LAK on r2SCAN geometries gives an O atom (bonded to 2 In and 2 Zn; 2.74 Å from the defect) at interstitial H (charge -1; as H on metal; nearest metals In at 1.8 Å, In at 2.1 Å, Zn at 2.2 Å, Zn at 2.4 Å and Zn at 3.2 Å) in a-InGaZnO (In:Ga:Zn = 1:1:4) (remark: such values missed their lab check; a learned potential made the glass; usually not the lowest form at this charge; the sign means little, as η is near 1) a ¹⁷O quadrupole coupling C_Q (eQV_zz/h) of -1.30 MHz.
HSE06 on r2SCAN geometries predicts that an O atom (bonded to 2 Ga and 1 Zn; 2.97 Å from the defect) at interstitial H (charge -1; as a hydroxyl; nearest metals Ga at 2.3 Å, Zn at 2.4 Å, Zn at 2.6 Å, Zn at 2.7 Å and Zn at 2.9 Å) in a-GaZnO (Ga:Zn = 1:1) (remark: such values missed their lab check; a learned potential made the glass; metals trap two of the electrons) has a ¹⁷O quadrupole coupling C_Q (eQV_zz/h) of 4.97 MHz.
HSE06 on r2SCAN geometries gives an O atom (bonded to 3 Ga; 2.20 Å from the defect) at an O vacancy (charge 0; the missing O was bonded to 1 In and 2 Ga; nearest metals Ga at 1.5 Å, In at 1.8 Å, Ga at 2.3 Å, Ga at 3.2 Å and Ga at 3.4 Å) in amorphous In-Ga oxide (In:Ga = 1:5) (remark: such values missed their lab check; a learned potential made the glass) a ¹⁷O quadrupole coupling C_Q (eQV_zz/h) of 5.20 MHz.
LAK on r2SCAN geometries gives an O atom (bonded to 3 Ga; 3.19 Å from the defect) at interstitial H (charge +1; as a hydroxyl; nearest metals Ga at 2.3 Å, Ga at 2.4 Å, Ga at 2.6 Å, Zn at 2.6 Å and Ga at 3.1 Å) in a-GaZnO (Ga:Zn = 5:1) (remark: such values missed their lab check; a learned potential made the glass) a ¹⁷O quadrupole coupling C_Q (eQV_zz/h) of 6.26 MHz.
LAK on r2SCAN geometries gives an O atom (neighbours Ga at 1.89 Å (which has 4 O), Zn at 1.97 Å (4 O), Zn at 2.01 Å (4 O), In at 2.25 Å (6 O); 3.89 Å from the defect) at an O vacancy (charge +2; the missing O was bonded to 1 In, 1 Ga and 1 Zn; nearest metals Zn at 2.7 Å, Zn at 2.7 Å, Ga at 2.8 Å, In at 3.1 Å and Ga at 3.6 Å) in amorphous In-Ga-Zn oxide (In:Ga:Zn = 2:1:2) (remark: such values missed their lab check; a learned potential made the glass; includes a lasting rearrangement of the glass; the sign means little, as η is near 1) a ¹⁷O quadrupole coupling C_Q (eQV_zz/h) of 1.71 MHz and a quadrupolar asymmetry of 0.97.
r2SCAN gives an O atom (bonded to 1 In, 1 Ga and 2 Zn; 2.92 Å from the defect) at an O vacancy holding one H (charge +1; as H on metal; the missing O was bonded to 2 Ga and 1 Zn; nearest metals Ga at 1.8 Å, Ga at 1.9 Å, Zn at 2.2 Å, Ga at 2.9 Å and Zn at 3.4 Å) in a-InGaZnO (In:Ga:Zn = 1:3:2) (remark: such values missed their lab check; a learned potential made the glass) a ¹⁷O quadrupole coupling C_Q (eQV_zz/h) of -2.76 MHz and a quadrupolar asymmetry of 0.66.
r2SCAN with semicore states gives an O atom (bonded to 3 In and 1 Ga at 1.87 to 2.45 Å) in amorphous In-Ga oxide (In:Ga = 1:1) (defect-free, quenched sample 5) (remark: such values missed their lab check; a learned potential made the glass) a ¹⁷O quadrupole coupling C_Q (eQV_zz/h) of 2.62 MHz.
LAK on r2SCAN geometries predicts that an O atom (bonded to 3 In at 2.04 to 2.15 Å) (the higher in coupling of 2 such) in amorphous In-Ga oxide (In:Ga = 3:1) (defect-free, quenched sample 6) (remark: such values missed their lab check; a learned potential made the glass) has a ¹⁷O quadrupole coupling C_Q (eQV_zz/h) of 5.35 MHz.
LAK on r2SCAN geometries predicts that an O atom (bonded to 4 In at 2.09 to 2.27 Å) in a-InZnO (In:Zn = 2:1) (pristine, quenched model 8) (remark: such values missed their lab check; a learned potential made the glass) has a ¹⁷O quadrupole coupling C_Q (eQV_zz/h) of -1.54 MHz.
LAK on r2SCAN geometries predicts that an O atom (bonded to 2 In and 1 Ga; 3.45 Å from the defect) at interstitial H (charge +1; as a hydroxyl; nearest metals Ga at 2.3 Å, In at 2.4 Å, Ga at 2.6 Å, In at 3.0 Å and In at 3.4 Å) in amorphous In-Ga oxide (In:Ga = 2:1) (remark: such values missed their lab check; a learned potential made the glass) has a ¹⁷O quadrupole coupling C_Q (eQV_zz/h) of 4.36 MHz.
r2SCAN with semicore states gives an O atom (bonded to 1 Ga and 3 Zn at 1.93 to 2.07 Å) in amorphous In-Ga-Zn oxide (In:Ga:Zn = 1:3:6) (defect-free, quenched sample 7) (remark: such values missed their lab check; a learned potential made the glass) a ¹⁷O quadrupole coupling C_Q (eQV_zz/h) of 1.20 MHz.
HSE06 on r2SCAN geometries predicts that an O atom (bonded to 3 In and 1 Ga; 3.07 Å from the defect) at interstitial H (charge +1; as a hydroxyl; nearest metals Zn at 2.4 Å, Ga at 2.5 Å, Zn at 2.5 Å, In at 2.9 Å and In at 3.1 Å) in amorphous In-Ga-Zn oxide (In:Ga:Zn = 3:2:1) (remark: such values missed their lab check; a learned potential made the glass) has a ¹⁷O quadrupole coupling C_Q (eQV_zz/h) of -2.76 MHz.
LAK on r2SCAN geometries gives an O atom (bonded to 3 Zn at 1.91 to 1.96 Å) in amorphous Ga-Zn oxide (Ga:Zn = 1:5) (defect-free, quenched sample 4) (remark: such values missed their lab check; a learned potential made the glass) a ¹⁷O quadrupole coupling C_Q (eQV_zz/h) of 3.63 MHz.
r2SCAN with semicore states predicts that an O atom (bonded to 1 In and 2 Zn at 1.93 to 2.02 Å) in a-InZnO (In:Zn = 1:5) (pristine, quenched model 3) (remark: such values missed their lab check; a learned potential made the glass) has a ¹⁷O quadrupole coupling C_Q (eQV_zz/h) of 4.25 MHz.
HSE06 on r2SCAN geometries predicts that an O atom (bonded to 3 Ga; 3.70 Å from the defect) at an O vacancy (charge +2; the missing O was bonded to 2 Ga and 2 Zn; nearest metals Ga at 2.2 Å, Zn at 2.4 Å, Ga at 2.4 Å, Zn at 2.7 Å and Zn at 2.8 Å) in a-GaZnO (Ga:Zn = 2:1) (remark: such values missed their lab check; a learned potential made the glass) has a ¹⁷O quadrupole coupling C_Q (eQV_zz/h) of 5.50 MHz.
r2SCAN gives an O atom (bonded to 1 In and 2 Ga; 2.95 Å from the defect) (the lower in coupling of 2 such) at an O vacancy holding one H (charge +1; as H on metal; the missing O was bonded to 2 In and 1 Ga; nearest metals Ga at 1.9 Å, In at 2.7 Å, Ga at 3.0 Å, Ga at 3.2 Å and In at 3.2 Å) in amorphous In-Ga oxide (In:Ga = 1:2) (remark: such values missed their lab check; a learned potential made the glass) a ¹⁷O quadrupole coupling C_Q (eQV_zz/h) of 4.97 MHz and a quadrupolar asymmetry of 0.69.
LAK on r2SCAN geometries predicts that an O atom (bonded to 2 In and 2 Zn; 3.00 Å from the defect) at an O vacancy (charge 0; the missing O was bonded to 2 In and 2 Zn; nearest metals In at 1.5 Å, Zn at 1.9 Å, Zn at 2.4 Å, In at 2.5 Å and Zn at 2.9 Å) in amorphous In-Zn oxide (In:Zn = 1:2) (remark: such values missed their lab check; a learned potential made the glass; includes a lasting rearrangement of the glass) has a ¹⁷O quadrupole coupling C_Q (eQV_zz/h) of -2.31 MHz.
HSE06 on r2SCAN geometries predicts that an O atom (bonded to 4 In; 3.35 Å from the defect) at interstitial H (charge -1; as a hydroxyl; nearest metals In at 2.3 Å, In at 2.7 Å, In at 2.7 Å, In at 2.8 Å and In at 3.1 Å) in In₂O₃ in the amorphous phase (remark: such values missed their lab check; a learned potential made the glass; it may ionize in a larger cell; metals trap two of the electrons, and in HSE06 such forms are almost never as stable as charge +1; includes a lasting rearrangement of the glass; the sign means little, as η is near 1) has a ¹⁷O quadrupole coupling C_Q (eQV_zz/h) of 2.70 MHz.
r2SCAN predicts that an O atom (bonded to 2 In, 1 Ga and 1 Zn; 3.47 Å from the defect) at an O vacancy with one H 2.7 Å away (charge -1; as H on metal; the missing O was bonded to 2 In and 1 Zn; the metals nearest to the vacant site are Zn at 1.7 Å, In at 1.7 Å, In at 2.3 Å, Zn at 3.2 Å and In at 3.3 Å) in low-density amorphous InGaZnO₄ (5.53 g/cm³) (remark: such values missed their lab check; a learned potential made the glass; metals trap two of the electrons, and in HSE06 such forms are almost never as stable as charge +1) has a ¹⁷O quadrupole coupling C_Q (eQV_zz/h) of -3.11 MHz and a quadrupolar asymmetry of 0.84.
r2SCAN with semicore states predicts that an O atom (bonded to 1 In and 2 Zn at 1.85 to 2.06 Å) in a-InZnO (In:Zn = 1:3) (pristine, quenched model 6) (remark: such values missed their lab check; a learned potential made the glass) has a ¹⁷O quadrupole coupling C_Q (eQV_zz/h) of 4.84 MHz.
LAK on r2SCAN geometries gives an O atom (bonded to 1 In and 2 Zn; 3.15 Å from the defect) at an O vacancy holding one H (charge -1; as H on metal; the missing O was bonded to 1 In and 2 Zn; nearest metals Zn at 1.8 Å, In at 2.4 Å, Zn at 2.4 Å, In at 3.4 Å and Zn at 3.7 Å) in a-InZnO (In:Zn = 1:1) (remark: such values missed their lab check; a learned potential made the glass; it may ionize in a larger cell; metals trap two of the electrons, and in HSE06 such forms are almost never as stable as charge +1) a ¹⁷O quadrupole coupling C_Q (eQV_zz/h) of 4.10 MHz.
HSE06 on r2SCAN geometries gives an O atom (bonded to 2 Ga and 1 Zn; 2.14 Å from the defect) at interstitial H (charge -1; as a hydroxyl; nearest metals Zn at 2.4 Å, Zn at 2.5 Å, In at 2.6 Å, Ga at 2.9 Å and Ga at 3.3 Å) in amorphous In-Ga-Zn oxide (In:Ga:Zn = 2:3:1) (remark: such values missed their lab check; a learned potential made the glass; metals trap two of the electrons, and in HSE06 such forms are almost never as stable as charge +1; includes a lasting rearrangement of the glass) a ¹⁷O quadrupole coupling C_Q (eQV_zz/h) of 5.21 MHz.
HSE06 on r2SCAN geometries gives an O atom (bonded to 2 Ga and 1 Zn; 3.23 Å from the defect) at an O vacancy (charge +2; the missing O was bonded to 2 Ga and 2 Zn; nearest metals Ga at 2.0 Å, Zn at 2.4 Å, Ga at 2.8 Å, Zn at 2.9 Å and Zn at 3.3 Å) in a-InGaZnO (In:Ga:Zn = 1:4:1) (remark: such values missed their lab check; a learned potential made the glass) a ¹⁷O quadrupole coupling C_Q (eQV_zz/h) of 4.26 MHz.
HSE06 on r2SCAN geometries predicts that an O atom (bonded to 2 In, 1 Ga and 1 Zn; 3.59 Å from the defect) at an O vacancy holding two H (charge +2; as one H on metal and a hydroxyl; the missing O was bonded to 3 In and 1 Zn; nearest metals In at 2.1 Å, In at 2.2 Å, Zn at 2.7 Å, In at 2.7 Å and Zn at 2.9 Å) in a-InGaZnO (In:Ga:Zn = 3:1:1) (remark: such values missed their lab check; a learned potential made the glass) has a ¹⁷O quadrupole coupling C_Q (eQV_zz/h) of 2.16 MHz.
LAK on r2SCAN geometries predicts that an O atom (bonded to 4 In; 3.44 Å from the defect) at interstitial H (charge -1; as a hydroxyl; nearest metals Zn at 2.5 Å, In at 2.6 Å, In at 2.9 Å, In at 2.9 Å and In at 3.0 Å) in a-InZnO (In:Zn = 5:1) (remark: such values missed their lab check; a learned potential made the glass; it may ionize in a larger cell; metals trap two of the electrons, and in HSE06 such forms are almost never as stable as charge +1) has a ¹⁷O quadrupole coupling C_Q (eQV_zz/h) of -2.64 MHz.
r2SCAN predicts that an O atom (bonded to 2 In and 2 Ga; 2.75 Å from the defect) at an O vacancy holding one H (charge +1; as H on metal; the missing O was bonded to 2 In and 1 Ga; nearest metals Ga at 1.7 Å, In at 2.4 Å, In at 2.6 Å, In at 3.3 Å and In at 3.6 Å) in a-InGaZnO (In:Ga:Zn = 4:1:1) (remark: such values missed their lab check; a learned potential made the glass) has a ¹⁷O quadrupole coupling C_Q (eQV_zz/h) of -1.19 MHz and a quadrupolar asymmetry of 0.29.
LAK on r2SCAN geometries gives an O atom (bonded to 2 Ga and 1 Zn; 2.99 Å from the defect) at an O vacancy holding one H (charge +1; as H on metal; the missing O was bonded to 1 In and 2 Ga; nearest metals Ga at 1.8 Å, Ga at 2.2 Å, In at 3.3 Å, In at 3.4 Å and Ga at 3.5 Å) in a-InGaZnO (In:Ga:Zn = 1:2:1) (remark: such values missed their lab check; a learned potential made the glass) a ¹⁷O quadrupole coupling C_Q (eQV_zz/h) of 3.68 MHz.
HSE06 on r2SCAN geometries predicts that an O atom (bonded to 1 In and 2 Zn; 2.72 Å from the defect) at an O vacancy (charge +2; the missing O was bonded to 2 Ga and 2 Zn; nearest metals Ga at 1.9 Å, Zn at 2.4 Å, Ga at 2.4 Å, Zn at 2.5 Å and Zn at 3.6 Å) in amorphous In-Ga-Zn oxide (In:Ga:Zn = 2:1:3) (remark: such values missed their lab check; a learned potential made the glass; includes a lasting rearrangement of the glass) has a ¹⁷O quadrupole coupling C_Q (eQV_zz/h) of 4.72 MHz.
r2SCAN gives an O atom (bonded to 1 Ga and 3 Zn; to 1 Ga and 2 Zn without the defect; 3.00 Å from the defect) at interstitial H (charge -1; as H on metal; nearest metals Ga at 1.5 Å, Ga at 2.6 Å, Zn at 2.9 Å, Zn at 3.0 Å and Ga at 3.1 Å) in a-GaZnO (Ga:Zn = 1:2) (remark: such values missed their lab check; a learned potential made the glass; usually not the lowest form at this charge; includes a lasting rearrangement of the glass) a ¹⁷O quadrupole coupling C_Q (eQV_zz/h) of -3.00 MHz and a quadrupolar asymmetry of 0.67.
LAK on r2SCAN geometries predicts that an O atom (bonded to 1 In, 1 Ga and 2 Zn; 2.96 Å from the defect) at interstitial H (charge -1; as H on metal; nearest metals In at 1.8 Å, Ga at 2.2 Å, Zn at 2.6 Å, Zn at 2.7 Å and Ga at 2.9 Å) in amorphous In-Ga-Zn oxide (In:Ga:Zn = 5:1:6) (remark: such values missed their lab check; a learned potential made the glass; usually not the lowest form at this charge) has a ¹⁷O quadrupole coupling C_Q (eQV_zz/h) of 1.89 MHz.